Simulation summary

* Al4HfZrC5 (R3m), neutral C vacancy (site 5 of 5), 33-atom cell: DFT (PBEsol) DOS within ~0.4 eV of E$_F$ 0.084 states/eV per atom
* MoSi (P213), (001) surface, 7.3 Å film: optB86b-vdW DOS within ~0.2 eV of E$_F$ 0.753 states/eV per atom
* HfZr$_2$O$_6$ (#5): DFT (PBE) calculated band gap E$_g$ 4.64 eV
* rhombohedral Bi (R-3m), (0001) surface, 7.8 Å film: DFT (PBEsol) surface energy σ 0.27 J/m2; vs observed: Bi (phase not stated): mean surface energy = 0.501 J/m² (509 to 518 K)
* RuPtRh$_2$Ni$_2$ (#12): DFT (PBE) (remark: doubtful: it includes the strain energy of another functional's geometry) mixing energy relative to RuRh$_3$Ni$_2$ and RuPt$_3$Ni$_2$ in the C2/m structure -4.366 meV atom⁻¹
* RuCoNi (#11), (010) surface plane, 3.8 Å film: DFT (PBEsol) magnetization M 0.71 μ_B/atom
* Ge2SSe (P21/m): rev-vdW-DF2 V/N 22.2 A^3/atom
* TiHfCN (#160), neutral nitrogen-on-carbon antisite defect, 28-atom cell, from the pure elements: DFT (PBEsol) defect formation enthalpy ΔH$_f$ -2.04 eV